(110) superlattice composed of the perovskites SrTiO3 and LaScO3, 1:1 cation layers per repeat, no external stress | LDA (remark: not checked against measurements) | total energy relative to the perovskite end members (0.5 SrTiO3 + 0.5 LaScO3): 35.6 meV per formula unit